First-principles data

reaction Ru(hfac)* → Ru(CF3C(O)CC(CF3)O)* + H* on Ru(0001), hfac: hexafluoroacetylacetonate
functional: harmonic transition-state theory on optB88-vdW//rev-vdW-DF2
remark: the same calculation in rev-vdW-DF2 missed its lab check on barriers
log10 of the forward rate constant in s⁻¹ (200 °C): 9.6
log10 of the forward rate constant in s⁻¹ (300 °C): 10.2
log10 of the forward rate constant in s⁻¹ (400 °C): 10.7
log10 of the backward rate constant in s⁻¹ (300 °C, per site at unit coverages): 7.7

reaction MoBr* → Mo* + Br* on Si-terminated tetragonal MoSi2(112) precovered with 7.3 Si per nm², surface cell area 1.24 nm²
functional: harmonic transition-state theory on optB88-vdW//rev-vdW-DF2
remark: the same calculation in rev-vdW-DF2 missed its lab check on clean surfaces' barriers; the search may have missed a lower arrangement of the layer; only an estimate, as no saddle converged
log10 of the forward rate constant in s⁻¹ (200 °C): 8.0
log10 of the forward rate constant in s⁻¹ (300 °C): 8.7
log10 of the forward rate constant in s⁻¹ (400 °C): 9.3

MoH(CO)(a) → Mo(CO)(a) + H(a) on the Mo(110) facet
functional: harmonic transition-state theory on rev-vdW-DF2
remark: this method missed its lab check on barriers
log10 of the forward rate constant in s⁻¹ (200 °C): 8.8
log10 of the forward rate constant in s⁻¹ (300 °C): 9.6
log10 of the forward rate constant in s⁻¹ (400 °C): 10.2
log10 of the backward rate constant in s⁻¹ (300 °C, per site at unit coverages): 11.1

reaction tmeda* → CH3N(CH2)CH2CH2N(CH3)CH3* + H* on Si-terminated CoSi2(111), tmeda: tetramethylethylenediamine
functional: harmonic transition-state theory on RPBE//rev-vdW-DF2
log10 of the forward rate constant in s⁻¹ (200 °C): -0.7
log10 of the forward rate constant in s⁻¹ (300 °C): 1.6
log10 of the forward rate constant in s⁻¹ (400 °C): 3.2
log10 of the backward rate constant in s⁻¹ (300 °C, per site at unit coverages): 4.6
log10 of the reaction probability per collision from the gas (300 °C): -19.0

surface reaction CH3Cl* → CH3* + Cl* on the Si-terminated IrSi(011) surface (axes b < a < c)
functional: harmonic transition-state theory on RPBE//rev-vdW-DF2
log10 of the forward rate constant in s⁻¹ (200 °C): 3.7
log10 of the forward rate constant in s⁻¹ (300 °C): 5.2
log10 of the forward rate constant in s⁻¹ (400 °C): 6.3
log10 of the backward rate constant in s⁻¹ (300 °C, per site at unit coverages): -12.1
log10 of the reaction probability per collision from the gas (300 °C): -10.5

the reaction Mo(N(CH3)2)4(NH)* → Mo(HN(CH3)2)(N(CH3)2)3N* on Mo/N-terminated β-Mo2N(001)
functional: harmonic transition-state theory on optB88-vdW//rev-vdW-DF2
remark: the same calculation in rev-vdW-DF2 missed its lab check on barriers
log10 of the forward rate constant in s⁻¹ (200 °C): -2.4
log10 of the forward rate constant in s⁻¹ (300 °C): 0.3
log10 of the forward rate constant in s⁻¹ (400 °C): 2.1
log10 of the backward rate constant in s⁻¹ (300 °C): 5.3

reaction Al(iPr-amd)(CH3)2* → Al(iPr-amd)(CH3)* + CH3* on Cu(111), iPr-amd: N,N'-diisopropylacetamidinate
functional: harmonic transition-state theory on rev-vdW-DF2
remark: this method missed its lab check on barriers
log10 of the forward rate constant in s⁻¹ (200 °C): 3.2
log10 of the forward rate constant in s⁻¹ (300 °C): 4.5
log10 of the forward rate constant in s⁻¹ (400 °C): 5.5
log10 of the backward rate constant in s⁻¹ (300 °C, per site at unit coverages): 4.5
log10 of the reaction probability per collision from the gas (300 °C): -6.1

Langmuir–Hinshelwood step Ir(CO)3* + AlH3Cl* → IrH(CO)3* + AlH2Cl* on Ir(111)
functional: harmonic transition-state theory on optB88-vdW//rev-vdW-DF2
remark: the same calculation in rev-vdW-DF2 missed its lab check on barriers; a bond is so stretched that an adsorbate may be little more than its pieces; an earlier saddle may be higher
log10 of the forward rate constant in s⁻¹ (200 °C, per site at unit coverages): 9.6
log10 of the forward rate constant in s⁻¹ (300 °C, per site at unit coverages): 10.2
log10 of the forward rate constant in s⁻¹ (400 °C, per site at unit coverages): 10.6
log10 of the backward rate constant in s⁻¹ (300 °C, per site at unit coverages): 11.9

*MoOCl → *MoO + *Cl on Mo3Si(110) (Si-terminated)
functional: harmonic transition-state theory on RPBE//rev-vdW-DF2
log10 of the forward rate constant in s⁻¹ (200 °C): 1.5
log10 of the forward rate constant in s⁻¹ (300 °C): 3.4
log10 of the forward rate constant in s⁻¹ (400 °C): 4.7
log10 of the backward rate constant in s⁻¹ (300 °C, per site at unit coverages): 9.2

the reaction PH3* → PH2* + H* on Co/Si-terminated CoSi(100)
functional: harmonic transition-state theory on RPBE//rev-vdW-DF2
remark: the saddle is mainly another motion than the bond's breaking
log10 of the forward rate constant in s⁻¹ (200 °C): 4.0
log10 of the forward rate constant in s⁻¹ (300 °C): 5.5
log10 of the forward rate constant in s⁻¹ (400 °C): 6.6
log10 of the backward rate constant in s⁻¹ (300 °C, per site at unit coverages): 8.0
log10 of the reaction probability per collision from the gas (300 °C): -1.2

reaction Ir(Me-amd)(CO)2* → Ir(CH3NC(CH3)NCH2)(CO)2* + H* on Al/Ir-terminated IrAl(110), Me-amd: N,N'-dimethylacetamidinate
functional: harmonic transition-state theory on RPBE//rev-vdW-DF2
log10 of the forward rate constant in s⁻¹ (200 °C): 9.7
log10 of the forward rate constant in s⁻¹ (300 °C): 10.5
log10 of the forward rate constant in s⁻¹ (400 °C): 11.0
log10 of the backward rate constant in s⁻¹ (300 °C, per site at unit coverages): 7.1
log10 of the reaction probability per collision from the gas (300 °C): -3.0

reaction Al(CH3CH(CH2)CH3)3Cl* + Ti(N(CH3)2)2Cl* → Ti(CH3CH(CH2)CH3)(N(CH3)2)2Cl* + Al(CH3CH(CH2)CH3)2Cl* on Al-terminated Al3Ti(110)
functional: harmonic transition-state theory on optB88-vdW//rev-vdW-DF2
remark: the same calculation in rev-vdW-DF2 missed its lab check on barriers; only an estimate, as no saddle converged
log10 of the forward rate constant in s⁻¹ (200 °C, per site at unit coverages): -5.4
log10 of the forward rate constant in s⁻¹ (300 °C, per site at unit coverages): -2.6
log10 of the forward rate constant in s⁻¹ (400 °C, per site at unit coverages): -0.6
log10 of the backward rate constant in s⁻¹ (300 °C, per site at unit coverages): 2.1

conversion of adsorbed Al(CH3)3 and adsorbed CuI into adsorbed Al(CH3)3I and adsorbed Cu on Al-terminated θ-CuAl2(001)
functional: harmonic transition-state theory on RPBE//rev-vdW-DF2
remark: only an estimate, as no saddle converged; further bonds break past the saddle
log10 of the forward rate constant in s⁻¹ (200 °C, per site at unit coverages): 2.0
log10 of the forward rate constant in s⁻¹ (300 °C, per site at unit coverages): 3.7
log10 of the forward rate constant in s⁻¹ (400 °C, per site at unit coverages): 4.8

reaction Ti(CH3CH(CH3)O)3(NH3)* → Ti(CH3CH(CH3)O)3(NH2)* + H* on N/Ti-terminated TiN(100)
functional: harmonic transition-state theory on optB88-vdW//rev-vdW-DF2
remark: the same calculation in rev-vdW-DF2 missed its lab check on barriers
log10 of the forward rate constant in s⁻¹ (200 °C): 6.5
log10 of the forward rate constant in s⁻¹ (300 °C): 7.5
log10 of the forward rate constant in s⁻¹ (400 °C): 8.2
log10 of the backward rate constant in s⁻¹ (300 °C, per site at unit coverages): -0.2

reaction CH2CHCH2NC(a) → CH2CHCHNC(a) + H(a) on δ-Ni2Si(100), Ni termination, b < a < c axis convention
functional: harmonic transition-state theory on rev-vdW-DF2
remark: this method missed its lab check on barriers
log10 of the forward rate constant in s⁻¹ (200 °C): 4.8
log10 of the forward rate constant in s⁻¹ (300 °C): 6.2
log10 of the forward rate constant in s⁻¹ (400 °C): 7.3
log10 of the backward rate constant in s⁻¹ (300 °C, per site at unit coverages): 7.8

elementary step RhCl(PF3)2* → Rh(PF3)2* + Cl* on H-covered Rh(111) with 12.7 preadsorbed H atoms per nm², surface cell area 1.57 nm²
functional: harmonic transition-state theory on rev-vdW-DF2
remark: this method missed its lab check on clean surfaces' barriers; may be too fast, as any rise to the separated fragments isn't counted
log10 of the forward rate constant in s⁻¹ (200 °C): 9.5
log10 of the forward rate constant in s⁻¹ (300 °C): 10.0
log10 of the forward rate constant in s⁻¹ (400 °C): 10.4
log10 of the reaction probability per collision from the gas (300 °C, if the layer doesn't block it): 0.0

elementary step SiH2CH3* + * → CH3* + SiH2* on Si-terminated NbSi2(10-12)
functional: harmonic transition-state theory on r2SCAN+rVV10//rev-vdW-DF2
remark: the same calculation in rev-vdW-DF2 missed its lab check on barriers
log10 of the forward rate constant in s⁻¹ (200 °C): 0.1
log10 of the forward rate constant in s⁻¹ (300 °C): 2.3
log10 of the forward rate constant in s⁻¹ (400 °C): 3.9
log10 of the backward rate constant in s⁻¹ (300 °C, per site at unit coverages): 1.2

*CH3C(CH2)N → *CH2C(CH2)N + *H on TaSi2(10-12) (Si-terminated)
functional: harmonic transition-state theory on rev-vdW-DF2
remark: this method missed its lab check on barriers; the surface itself rearranges
log10 of the forward rate constant in s⁻¹ (200 °C): 0.2
log10 of the forward rate constant in s⁻¹ (300 °C): 2.4
log10 of the forward rate constant in s⁻¹ (400 °C): 3.9
log10 of the backward rate constant in s⁻¹ (300 °C, per site at unit coverages): 5.2

the reaction CHC* → CH* + C* on Si-terminated C49-TiSi2(021) (axes a < c < b)
functional: harmonic transition-state theory on optB88-vdW//rev-vdW-DF2
remark: the same calculation in rev-vdW-DF2 missed its lab check on barriers
log10 of the forward rate constant in s⁻¹ (200 °C): 4.8
log10 of the forward rate constant in s⁻¹ (300 °C): 6.2
log10 of the forward rate constant in s⁻¹ (400 °C): 7.2
log10 of the backward rate constant in s⁻¹ (300 °C, per site at unit coverages): -0.5

reaction Ni(dmap)* + H* → Ni* + Hdmap* on Ni/Si-terminated NiSi(111), Hdmap: 1-dimethylamino-2-propanol, dmap: 1-dimethylamino-2-propoxide
functional: harmonic transition-state theory on rev-vdW-DF2
remark: this method missed its lab check on barriers; the saddle is only one stage's, and another may be higher; a much lower path may exist; DFT didn't follow the whole path
log10 of the forward rate constant in s⁻¹ (200 °C, per site at unit coverages): -11.9
log10 of the forward rate constant in s⁻¹ (300 °C, per site at unit coverages): -7.4
log10 of the forward rate constant in s⁻¹ (400 °C, per site at unit coverages): -4.3
log10 of the backward rate constant in s⁻¹ (300 °C, per site at unit coverages): 7.7

reaction AlH* → Al* + H* on Al-terminated γ-TiAl(110)
functional: harmonic transition-state theory on r2SCAN+rVV10//rev-vdW-DF2
remark: the same calculation in rev-vdW-DF2 missed its lab check on barriers; the slab's lower magnetic state isn't used
log10 of the forward rate constant in s⁻¹ (200 °C): 1.7
log10 of the forward rate constant in s⁻¹ (300 °C): 3.6
log10 of the forward rate constant in s⁻¹ (400 °C): 5.0
log10 of the backward rate constant in s⁻¹ (300 °C, per site at unit coverages): 5.6